Task: estimate the DFT-r2SCAN result for an In atom (bonded to 5 O; 3.82 Å from the defect) at an O vacancy (charge 0; the missing O was bonded to 2 In and 2 Zn; nearest metals In at 1.9 Å, In at 1.9 Å, Zn at 2.2 Å, Zn at 2.3 Å and Ga at 3.4 Å) in a-InGaZnO4 (cooling rate 3 K/ps) (remark: such values missed their lab check, which had only other elements; a learned potential made the glass).
Answer: ¹¹⁵In C_Q -253 MHz and EFG tensor asymmetry 0.48

Q: What does r2SCAN+rVV10 give for a shorted capacitor of wurtzite Al0.86Sc0.14N (0001) between Ir(111) electrodes (8 cation planes thick, ordered alloy with zigzag chains of the rarer cation, fcc Ir strained to fit the film, abrupt single-domain model) (remark: not checked against measurements)?
A: The out-of-plane polarization ratio P_mid-film/P_bulk is 101 %.

Task: estimate the LC-ωPBE-D3(BJ)/SMD//B3LYP-D4 with no outer waters and a literature proton hydration energy result for the conversion of [As(C2O4)(OH)4]⁻ into [AsO2(C2O4)(OH)]²⁻ + H2O + H⁺ in aqueous solution (ligand, in any protonation state: oxalate) (remark: the same calculation in ωB97M-V/SMD missed its lab check; the method's mean absolute error on like measurements is 4.1 log units).
Answer: pK_a at 25 °C 12.6

Q: What does r2SCAN+rVV10 give for the reaction O-H* + In(NMe2)3 → O-In(NMe2)2* + HNMe2 (first ligand exchange) on hexagonal wurtzite ZnO(0001) surface hydroxylated with 5.6 bridge-bonded OH per nm² (surface supercell of 1.08 nm²) (remark: not checked against measurements; a more strongly bound state lies off this path; the polar slab has an unscreened field)?
A: The E_ads before reaction (negative = bound) is -3.24 eV.

Q: What does DFT-HSE06 give for a defect pair of B substituting for C and Mg substituting for Si in 4H-CSi (#186) (on the hexagonal C and hexagonal Si sites, magnetic moment 0 μB in the +3 charge state and 1 μB in the +2 state, metastable configuration at charge +2) (remark: it has rearranged away from the named sites; the same atoms are lower as another defect; one charge is never the lowest (negative U))?
A: The configuration coordinate displacement ΔQ for the +3/+2 transition is 1.30 amu^½ Å and the maximum ionic displacement between the +3 and +2 charge states is 0.12 Å.

Q: What does harmonic transition-state theory on rev-vdW-DF2 give for SiIN(CH3)2* dissociation into N(CH3)2* and SiI* on the Si/Ti-terminated Ti5Si3(0001) surface (remark: this method missed its lab check on barriers; the program warned about an electronic state)?
A: The log10 k_fwd (s⁻¹) at 200 °C is 2.1, the log10 k_fwd (s⁻¹) at 300 °C is 4.2, the log10 k_fwd (s⁻¹) at 400 °C is 5.6 and the log10 of the reverse rate coefficient in s⁻¹ per surface site at 300 °C, for unit coverages of the reacting species is 4.5.

Q: What does r2SCAN-D4//ωB97X-D3(BJ) give for the gas-phase ion-pair formation e⁻ + Mg(EtCp)F → MgF⁺ + EtCp⁻ + e⁻ (remark: not checked against measurements)?
A: The thermodynamic energy threshold E_thr at 0 K is 9.60 eV.

Q: What does DFT (LDA) give for cation-deficient wurtzite ZnO with 6.25% of cation sites vacant to compensate In on 12.5% of cation sites (zero stress, single Zn39In6O48 SQS, homogeneous polarization switching via the nonpolar h-BN-like phase) (remark: the same calculation in r2SCAN+rVV10 missed its lab check; real films switch at far lower fields)?
A: The intrinsic coercive field from max. dE/dP along the path, forward switching is 12.1 MV/cm and the homogeneous-switching coercive field from the path's steepest slope, backward is 8.4 MV/cm.